Calculated properties

r²SCAN+rVV10 run on TaSc2S5 (P-1, no. 2) finished: E_form = -1.8 eV per atom
r²SCAN run on Cu2Mn (Pmma, no. 51) finished: E_form = 0.0 eV per atom
DD-RSH-CAM with spin-orbit coupling run on SrLiP (P63/mmc, no. 194) finished: theoretical band gap = 2.3 eV
r²SCAN+rVV10 run on RuAgS3 (Pca21, no. 29) finished: volume per atom = 17 Å³ per atom
r²SCAN run on NbTi2Zr (Pmm2, no. 25) finished: E_form = 0.1 eV per atom
PBEsol+DMFT at 600 K with U = 6.3 eV and a fixed double counting run on Pd3Co2 (I4/mmm, no. 139), u: 6.3, double counting: fixed, kelvin: 600 finished: magnetic-ion contribution to the states at the poorer edge of the DMFT gap (0 if there is no gap or a wide band sets it) = 0.00 %
r²SCAN+rVV10 run on CuPCl (C2/m, no. 12) finished: net magnetic moment μ = 0.0 Bohr magnetons per atom
a learned potential, on a structure that the potential relaxed and DFT didn't run on SiONH (R3, no. 146) finished: volume after relaxation with a machine-learning interatomic potential instead of DFT = 13.53 Å³ per atom, energy of formation ΔE_f from a machine-learned interatomic potential at the geometry optimized with that potential rather than DFT = -1.625 eV per atom, ΔE_MLIP vs. competing phases (MLIP-relaxed, not DFT-relaxed) = 46 meV/atom
r²SCAN run on Ta2OsThO3 (Cmme, no. 67) finished: E_form = -2.4 eV per atom
r²SCAN run on BaCs2I4 (R-3, no. 148), (02-21) slab finished: surface energy σ = 0.1 J/m^2
HSE06 run on Tc2Tb2O7 (Fd-3m, no. 227) (remark: 4f levels left out) finished: theoretical band gap = 2.9 eV
r²SCAN run on CoBaN (Cmcm, no. 63) finished: volume per atom = 21 Å³ per atom